DFT results

According to r2SCAN, CaCu5-type SrCu5 has a per-axis rms displacement of Sr atoms from equilibrium at 0 K of 0.043 angstrom and a per-axis rms displacement of Cu atoms from equilibrium at 0 K of 0.046 angstrom.
At the r2SCAN level, RbSeF5 (Pnma, no. 62) shows a per-axis rms displacement of Rb atoms from equilibrium at 0 K of 0.057 angstrom, a per-axis rms displacement of Se atoms from equilibrium at 0 K of 0.047 angstrom and a per-axis rms displacement of F atoms from equilibrium at 0 K of 0.077 angstrom.